First-principles data

According to r²SCAN, an O atom (bonded to 1 Ga and 3 Zn; 3.70 Å from the defect) at interstitial H (charge +1; as a hydroxyl; nearest metals Zn at 2.4 Å, Zn at 2.5 Å, Zn at 2.5 Å, Zn at 2.6 Å and Zn at 2.8 Å) in a-GaZnO (Ga:Zn = 1:5) (remark: not checked against measurements; a learned potential made the glass; includes a lasting rearrangement of the glass; without the cell's charged background, about 0.2 eV higher per unit of positive charge; with the core hole its sign may differ) has an initial-state chemical shift of the O 1s binding energy from its mean in the defect-free film of 0.26 eV and an O 1s binding energy shift without final-state effects, relative to the same atom in the absence of the defect of 0.04 eV.
According to r²SCAN, a free-standing 1.46 nm diameter [110] nanowire of PtAl2 [Fm-3m] (41 atoms per repeat, as Al27Pt14, 300 K, current along the wire) (remark: not checked against measurements) has a Sharvin conductance of 9.06 G₀, an area-specific ballistic conductance G_bal/A of 0.417 ×10¹⁵ S/m², a bulk-normalized ballistic conductance per area of 0.469 and a σ/σ_bulk (same constant τ) of 0.305.
According to rev-vdW-DF2, the band of the antisymmetric C-H stretch of CH2 bonded to C and Ru (2 modes per cell) at the reacting site after the step Ru(dmbd)(CO)3 → Ru(dmbd)(CO)2* + CO (dmbd = 2,3-dimethylbutadiene) on β-Si3N4(0001) covered with NH2 (6.0 nm⁻²) and NH (6.0 nm⁻²) (cell covering 1.5 square nanometres) (remark: the product may have lower forms) has a bond length averaged over the stretching bonds of 1.095 Å.
At the HSE06 level, fluorine incorporated in place of oxygen in an amorphous oxide of In, Ga and Zn in the atomic ratio 2:1:3 (O site originally coordinated by three In (2.10, 2.10, 2.26 Å) and one Zn (2.17 Å)) (remark: a learned potential made the glass; not checked against measurements; one site in one model) shows a Fermi level, counted upwards from the conduction band minimum, at which the ion takes two electrons and parts into a neutral O vacancy and a distant ion (charge +1) of 1.11 eV.
At the B2GP-PLYP-D3(BJ)//ωB97X-D3(BJ) level, the gas-phase dissociative ionization e⁻ + MoCl4(NMe2) → MoCl4 + NMe2⁺ (rearranged) + 2 e⁻ (remark: not checked against measurements; spin-contaminated) shows a reaction threshold energy from thermochemistry at 0 K of 7.61 eV.
At the r²SCAN level, a Zn atom (bonded to 5 O; 3.54 Å from the defect) at interstitial H (charge -1; as H on metal; nearest metals Zn at 1.6 Å, Zn at 1.7 Å, Zn at 2.3 Å, Zn at 2.5 Å and Ga at 2.9 Å) in amorphous Ga-Zn oxide (Ga:Zn = 1:2) (remark: such values missed their lab check; a learned potential made the glass; usually not the lowest form at this charge) shows a ⁶⁷Zn quadrupolar coupling constant C_Q of -21.4 MHz and an electric field gradient asymmetry parameter of 0.47.
According to r2SCAN with half a core hole, a hydroxyl's O at interstitial H (charge +1) in amorphous mixed oxide of indium, gallium and zinc in the atomic proportions 1:1:2 (remark: such values missed their lab check; a learned potential made the glass; some sites include a lasting rearrangement of the glass) has a mean O K-edge absorption onset over 34 sites (cross-section threshold 0.25 Mb, 1 eV broadening, calibrated to the measured ZnO peak) of 533.63 eV, an O K-edge onset (σ = 0.25 Mb, 1 eV broadening, calibrated to expt. ZnO peak, min. of 34 sites) of 532.51 eV, a 34-site maximum of the O K-shell photoabsorption threshold Eth (0.25 Mb crossing, 1 eV smearing, calibrated to the experimental ZnO peak position) of 534.55 eV, a 1σ scatter of the O K-edge XAS onset over 34 sites of 0.50 eV, a mean E_onset at the O K edge (4 sites bonded to 1 Ga + 1 Zn, threshold 0.25 Mb, broadening 1 eV, calibrated to expt. ZnO peak) of 534.21 eV and a mean E_onset at the O K edge (7 sites bonded to 2 In + 1 Zn, threshold 0.25 Mb, broadening 1 eV, calibrated to expt. ZnO peak) of 533.35 eV.
According to PBE0-D3(BJ)/SMD//B3LYP-D4, the reaction of H2O2 with GeH2F(SiH3) in water to give H2O and GeH2F(OSiH3) (undissociated solutes at 1 mol L⁻¹ in pure water, no explicit solvent molecules) (remark: checked against only a few measurements) has a ΔG at 25 °C of -426.1 kJ/mol.
At the HISS level, interstitial H near the interface of amorphous Al2O3 on bixbyite In2O3(001) (0.6 Å into the amorphous Al2O3 from interface 2, bonded to 1 O at charge +1, bonded to 2 Al at charge -1, Fermi level at the VBM of bixbyite In2O3, against H2 molecules) (remark: one site in one model; its depth differs with its charge; not checked against measurements) shows a formation energy, charge state -1 of 5.24 eV.
At the r²SCAN level, a Ga atom (bonded to 4 O; 3.72 Å from the defect) at interstitial H (charge +1; as a hydroxyl; nearest metals Ga at 2.4 Å, Ga at 2.6 Å, Ga at 2.7 Å, In at 2.8 Å and In at 2.9 Å) in a-InGaO (In:Ga = 1:5) (remark: such values missed their lab check; a learned potential made the glass) shows a nuclear quadrupole coupling constant C_Q of ⁷¹Ga of 32.7 MHz and an electric field gradient asymmetry parameter of 0.47.
At the PBE0-D3(BJ)//ωB97X-D3(BJ) level, the gas-phase oxidative addition of CH4 to Pt(CH3)2(CO)2 to form PtH(CH3)3(CO)2 (remark: the same calculation in ωB97M-V missed its lab check on transition metals' reaction enthalpies; the path may end in a higher isomer of the product) shows a ΔH_rxn at 298 K of 141.1 kJ/mol.
At the r²SCAN level, wurtzite AlN co-doped with Mg (8.33% of cation sites) and Zr (8.33% of cation sites) ((0001)-oriented film at +1% epitaxial strain, biaxial, one Al40Mg4Zr4N48 special quasirandom structure, uniform switching through the hexagonal layered (h-BN-type) phase) (remark: not checked against measurements) shows a ferroelectric switching barrier of 263.2 meV per formula unit, a total energy change on polarization reversal with the dopant configuration frozen of 2.1 meV per formula unit and a c-axis spontaneous polarization, half the polarization change on switching of 118.3 μC cm⁻².
According to rev-vdW-DF2//r2SCAN+rVV10, the etch step (*Si)Si(OH)3 + H2O(g) + H2O(g) → *SiH + H2O(g) + Si(OH)4(g) (H2O breaking the last Si-Si back bond, with a second H2O as the proton's relay; once the site has reacted with 2 H2O) on Si(100)-(2×1) slab fully H-capped at the dimers, one H per dimer atom (simulation cell with a 1.18 nm² cross-section parallel to the surface) (remark: not checked against measurements) has a total co-adsorption energy of the two molecules in the initial state, negative for binding of -0.98 eV, a reaction energy ΔE = E(separated products) − E(separated reactants) of -0.99 eV, an E(adsorbed products) − E(separated reactants) of -1.69 eV and a desorption energy of the two gaseous products together of 0.69 eV.
According to r²SCAN, Ti replacing Ni at the coincidence heterointerface of NiAl(110) and the Si-terminated (111) face of 3C-SiC (substitutional on Ni (0.4 Å from the interface plane, one solute per 1.16 nm²), 10:14 commensurate cells, misorientation 10.9°, SiC strains 1.4% and -0.6%) (remark: not checked against measurements; an idealized interface, with no sites tried inside the SiC) has a solute segregation energy, referenced to a substitutional site in bulk NiAl (negative values favour segregation) of -2.39 eV.
At the r2SCAN+rVV10 level, the reaction O-BH2* + NH3 → O-BH(NH2)* + H2 (co-reactant's ligand exchange; following O-H* + BH3 → O-BH2* + H2; the grafted B is bonded to one O of the surface) on α-cristobalite SiO2(101) surface with 4.9 single silanol groups/nm² (calculated in a cell of 1.63 square nanometers) shows an energy of the slab's highest occupied state with respect to vacuum prior to reaction of -7.74 eV, a slab ε_LUMO referenced to the vacuum level (before reaction) of -1.61 eV and a change in the supercell dipole moment along the outward surface normal from the pre-reaction surface to the TS of 0.51 e Å.
At the rev-vdW-DF2 level, the band of the Si-O stretch of OH bonded to Si (the higher in wavenumber of 2 such; one mode per cell) at the reacting site after the step O-H* + Hf(NMe2)4 → O-Hf(NMe2)3* + HNMe2 on OH/4H-SiC(0001) (1 ML, Si on-top sites) (cell covering 1.0 square nanometres) (remark: an idealized termination; the product may have lower forms) shows a bond length averaged over the stretching bonds of 1.645 Å.
According to PBEsol ΔSCF on r2SCAN+rVV10 geometries, a surface O atom (bonded to 2 Zn, and to Al of the adsorbate; 0.1 Å above the adsorbate-free surface's top heavy atom) beside the adsorbed product of the step AlMe2* → AlMe* + Me* (earlier: AlMe3 monomer dissociates at its bond to Me) on bare (10-10) facet of hexagonal wurtzite ZnO (θ = 0.75 nm⁻²) (remark: its lab check passed, but had no case like this; the product may have lower forms) has an O 1s BE (vs. E_vac of the adsorbate-free surface, one-point calibration to experiment) of 535.39 eV and an O 1s core-level shift with respect to the substrate line of -0.22 eV.
At the BEEF-vdW on rev-vdW-DF2 geometries level, an ordered monolayer of the carboxylic acid C7H6O2 (R-COOH → RCOO* + ½ H2, R = phenyl) on theta-TaN(0001) terminated by Ta (surface density 3.84 molecules per nm², 2 in each cell) (remark: not checked against measurements) shows a substrate workfunction (WF) before SAM deposition of 5.25 eV.
According to PBEsol on HSE06 geometries, oxygen-site fluorine neighboring zirconium-site yttrium in monoclinic zirconium dioxide (charge +1, spin 1/2, on the O site with 3 Zr at a mean 2.09 Å, about C1 symmetry, nucleus: Zr with 7 O at 2.07 to 2.19 Å, 2.16 Å from the atom with the most spin) (remark: the isotropic part lacks core polarization) has a b(⁹¹Zr) (axial hf coupling, A∥ = a + 2b) of -0.44 MHz.
According to r2SCAN on r2SCAN+rVV10 geometries, the reaction Si-O + NH3 → Si-NH2 + H-O of one molecule with one Si-O bond in amorphous TiSi2O6 network (for cleavage of an individual 1.66 Å Si–O bond chosen for a low-lying transition state, target Si bearing 4 O, departing O shared by 1 Si and 1 Ti, bridging angle 142°) (remark: barely checked against measurements; a learned potential made the glass; other bonds change too; probably about 0.2 eV too low, to judge by coupled cluster on molecules; the search is unsure in glasses with a metal; the highest of 2 saddles; next to no barrier is left with zero-point energy) has an energy barrier relative to the most stable pre-reaction complex at the bond of 0.03 eV.
At the PW6B95-D3(BJ)//ωB97X-D3(BJ) level, the gas-phase oxidative addition of CH4 to Ir(CH2CHCH2)(CO)3 to form IrH(CH2CHCH2)(CH3)(CO)3 (remark: the same calculation in ωB97M-V missed its lab check on activation energies) shows a Δ‡H at 298 K (singlet PES, referenced to separated reactants) of 170.9 kJ/mol.
At the PBEsol level, the band of the O-H stretch of hydrogen-bonded OH bonded to Ga and In (one mode per cell) at the reacting site after the step O-AlCl2* + H2O → O-AlCl(OH)* + HCl (earlier: AlCl3 monomer binds at O-H and loses Cl as HCl) on a-InGaZnO4 terminated by OH at an areal density of 6.9 nm⁻² (cell covering 1.2 square nanometres) (remark: such values missed their lab check in r2SCAN+rVV10; one small patch, and a learned potential made the glass; the product may have lower forms) shows a harmonic frequency ω of 3027 1/cm.
At the harmonic transition-state theory on RPBE//rev-vdW-DF2 level, the reaction Ru(chd)(CO)3* → Ru(chd)(CO)2* + CO* on Al-terminated RuAl(100) precovered with 4.3 C2H5 per nm² (1.61 nm² cell, chd: 1,3-cyclohexadiene) (remark: the saddle has no imaginary mode on a rigid slab; DFT didn't follow the whole path; may be too fast, as any rise to the separated fragments isn't counted; the reactant is unbound in this method, so this means little) shows a log10(k1/s⁻¹), forward step, T = 200 °C of -26.3, a log10(k1/s⁻¹), forward step, T = 300 °C of -20.1 and a log10(k1/s⁻¹), forward step, T = 400 °C of -15.7.
According to r²SCAN, an O vacancy near the interface of SiO2 on Si0.75Ge0.25(001) strained to Si (2.0 Å into the amorphous SiO2 from interface 1, total charge 0, reaction: Si-Si + NH3 → Si-NH2 + H-Si) (remark: one path at one site in one model; an end point may not be fully relaxed; may include a change elsewhere in the stack; the path dips below its end; not checked against measurements) has a final-state energy on the reaction path, measured from the unreacted neutral site and isolated NH3 of -0.19 eV.